First-principles data

Boltzmann equation in r²SCAN predicts that ordered Mg0.5Cd0.5GeP2 [I-4] has a fractional contribution of intermode tunnelling to κph at T = 300 K from the phonon Boltzmann equation in r2SCAN of 0.53 %, a lattice thermal conductivity anisotropy ratio κ_max/κ_min at 300 K (BTE, r2SCAN) of 1.06, a minimum principal component of κph(300 K) from the BTE at the r²SCAN level of 13.05 W/(m·K), an average phonon linewidth-to-frequency ratio at 300 K from the Boltzmann transport equation with r2SCAN of 0.73 % and a mean phonon thermal conductivity at 300 K calculated with the r2SCAN functional of 13.6 W/(m·K).
Boltzmann transport with scattering in proportion to the density of states (r²SCAN's bands fitted to HSE06's, with spin-orbit coupling) predicts that Li2SrSiO4 (lithium strontium orthosilicate) [P3_121] (temperature: 900, bands: hse06, doping: 19) has an n-type Seebeck coefficient S (10¹⁹ cm⁻³, 900 K, DOS-proportional scattering) of -329 μV/K and a p-type Seebeck coefficient S (10¹⁹ cm⁻³, 900 K, DOS-proportional scattering) of 628 μV/K.
r²SCANh, of the electrons alone, at long wavelengths predicts that LBO (lithium triborate) [Pna2_1] has a birefringence of 0.042 and a refractive index (RI) of 1.588. Experiment gives LiB3O5 (Pna21) a size of the birefringence of 0.04 (single crystal, at 1064 nm, n_b - n_a, approximate) and a refractive index of 1.6 (single crystal).
r2SCAN meta-GGA predicts that CrMnLi2O4 [C2/m] has a maximum local magnetic moment of 3.25 Bohr magnetons, a magnetization of 0.00 T and an energy gain of the FM state over the most stable alternative spin configuration of -60 meV per magnetic atom.
HSE06 with spin-orbit coupling where it matters, at 300 K gives Ga2SrTe4 [Cccm] a m*_DOS,e (HSE06) of 0.23 mₑ.
strained cells' stresses (r²SCAN) gives AgIn5S8 [F-43m] a longitudinal (P-wave) modulus fed into AMSET of 103 GPa.
HSE06 hybrid DFT predicts that ZnCu2O4 [I4_1/amd] has a theoretical bandgap of 2.27 eV.
r²SCAN+rVV10 predicts that NbI3Cl [C2/m] has a volume per atom of 33.6 Å³/atom.